First-principles data

When AsCuK2PRb3 (No. 166) (R-3m ordering, 100% unlike pairs) is calculated with PET-MAD-S 1.6 (machine-learned potential), the average volume per atom is 31.6 Å³ per atom.